Computed values

At the LDA level, a neutral vacant P site (VP) (site 1 of 6) in Ga2B5P6Sb (R3m, No. 160) (42-atom cell, from the pure elements) (remark: doubtful: it includes the strain energy of another functional's geometry) shows a defect formation energy of 2.80 eV.
According to r²SCAN, Co substituting for Ni (8-fold site) in YbNi5 (P6/mmm) (1 in 30) (remark: 4f moments left out) has an electronic DOS in a window of about ±0.4 eV centered on the Fermi energy of 0.994 states/eV per atom, a spin polarization near the Fermi level of -62.66 %, a total spin moment per cell of 15.96 μB and a maximum site-projected spin moment of 1.930 μB.
According to HSE06, the (11-20) surface of Ga5P2Sb3 (R3m, No. 160) (8.3 Å film) (remark: doubtful: it includes the strain energy of another functional's geometry) has a γ_surf of 0.48 J m⁻².
At the HSE06 level, the hafnium tantalum niobium carbide Hf2Ta3Nb2C7 (I4mm, No. 107) shows an E_f of -0.82 eV atom⁻¹.
At the r²SCAN level, a (101)-oriented slab of Pd-Ag compound Pd4Ag3 (about 8 Å thick ({771} on the underlying cubic axes), with Zn for the outermost Ag) shows an electron work function of 4.51 eV.
At the HSE06 level, the Ca-Mg-In compound CaMgIn (P4/nmm, No. 129) (remark: doubtful: it includes the strain energy of another functional's geometry) shows an E_f of -0.36 eV atom⁻¹.
At the PBEsol+D3(BJ) level, Sb substituting for Sn (8-fold site) in Sr5Sn3 (Fmmm) (1 in 12) (remark: doubtful: it includes the strain energy of another functional's geometry) shows a substitution energy of -0.90 eV.
According to BEEF-vdW, the V-W-Ru compound V5W4Ru (P4/mmm, No. 123) has a calculated VBM–CBM gap of 0.00 eV.